Calculated properties

| compound | system | theory | remark | result |
|---|---|---|---|---|
| β-Si3N4(0001) with 6.0 NH2 and 6.0 NH per nm² | band of the Si-N stretch of NH bonded to Hf and Si (mixed with the motion of the slab's own bonds; one mode per cell) at the reacting site after the step N-H* + HfCp(NMe2)3 → N-Hf(C5H5)(NMe2)2* + HNMe2, 1.5 nm² cell | DFT-PBEsol | not checked against measurements; the product may have lower forms; rough, from few k-points | infrared intensity (per cell, summed over both in-plane directions) 60 km/mol |
| hydroxylated (101) face of α-cristobalite SiO₂ with 4.9 OH nm⁻² present as single silanols | band of the O-H stretch of weakly hydrogen-bonded OH bonded to Si (one mode per cell) at the reacting site after the step O-HfCl3* + N2H4 → O-HfCl2(NHNH2)* + HCl (earlier: HfCl4 binds at O-H and loses Cl as HCl), simulation cell of 1.6 nm² | r2SCAN+rVV10 | not checked against measurements; the product may have lower forms | infrared intensity (per cell, field normal to the surface) 100 km/mol |
| dimerized Si(100) slab (2×1 reconstruction, one terminal H per dimer atom) | band of the rock of CH3 bonded to Si (mixed with the antisymmetric Si-C stretch of CH3 bonded to Si; the 2nd highest in wavenumber of 3 such; 2 modes per cell) at the reacting site after the step Si-H* + SiMe3Cl → Si-SiMe3* + HCl, simulation cell of 1.2 nm² | r2SCAN+rVV10 | not checked against measurements; this method's intensities are noisy on Si and Ge, and weak ones by twofold or more; the product may have lower forms | infrared intensity (per cell, field normal to the surface) 0.0 km/mol |